Computed values

| Compound | Symmetry | System | Theory | Result |
|---|---|---|---|---|
| Sc4ZrPd5 | P4/mmm | Mg substituting for Sc (site 2 of 2), 25% Mg | DFT-r2SCAN | near-Fermi-level density of states (DOS, window half-width ≈ 0.4 eV) 0.656 states/eV per atom |
| ordered Ba0.5Sr0.5Ge | Pmc2_1 | Rb_{Ba} defect, sublattice concentration 1/8 | DFT-HSE06 | near-Fermi-level density of states (DOS, window half-width ≈ 0.4 eV) 0.240 states/eV per atom |
| ordered Mg0.25Zn0.75Pd | P4/mmm | - | HSE12 | near-Fermi-level density of states (DOS, window half-width ≈ 0.4 eV) 0.202 states/eV per atom; polycrystalline shear modulus in the Voigt-Reuss-Hill approximation 58.36 GPa; VRH-averaged elastic modulus E 152.7 GPa; C11 197.8 GPa; C12 96.80 GPa; C13 111.4 GPa |
| ordered Hf0.5Zr0.5Au | P4mm | - | DFT-r2SCAN | near-Fermi-level density of states (DOS, window half-width ≈ 0.4 eV) 0.480 states/eV per atom |
| HfFe4Pt | F-43m | neutral Pt-on-Fe antisite, 24-atom cell | DFT-HSE06 | near-Fermi-level density of states (DOS, window half-width ≈ 0.4 eV) 0.460 states/eV per atom; electron spin polarization in an energy window around E_F -19.13 %; cell spin magnetic moment 42.22 Bohr magnetons; highest spin magnetic moment among all atomic sites 3.104 Bohr magnetons |
| Ti3Zr3Ge2P | P-62m | - | optB86b-vdW | near-Fermi-level density of states (DOS, window half-width ≈ 0.4 eV) 0.518 states/eV per atom |
| Sn2InMg7 | I4/mmm | Mg_{Sn} (q = 0) defect, 30-atom supercell | DFT-PBEsol | near-Fermi-level density of states (DOS, window half-width ≈ 0.4 eV) 0.324 states/eV per atom |
| La3BiO | R-3m | Ge substituting for Bi, 1 in 7 | DFT-r2SCAN | near-Fermi-level density of states (DOS, window half-width ≈ 0.4 eV) 0.993 states/eV per atom |
| Al6CoSi2 | P31m | Al_{Si} (q = 0) defect, 27-atom supercell | DFT-HSE06 | near-Fermi-level density of states (DOS, window half-width ≈ 0.4 eV) 0.200 states/eV per atom |
| In5Ti2 | P4/mbm | Hf_{Ti} defect, sublattice concentration 1/8 | BLYP | near-Fermi-level density of states (DOS, window half-width ≈ 0.4 eV) 0.675 states/eV per atom |
| Ca2Cu2Sn | C2/c | (010) surface, 11.2 Å film | DFT-r2SCAN | near-Fermi-level density of states (DOS, window half-width ≈ 0.4 eV) 0.397 states/eV per atom |
| V2Pt3Se5Te5 | P1 | - | vdW-DF-C09 | near-Fermi-level density of states (DOS, window half-width ≈ 0.4 eV) 0.515 states/eV per atom; electron spin polarization in an energy window around E_F 45.25 %; highest spin magnetic moment among all atomic sites 1.325 Bohr magnetons |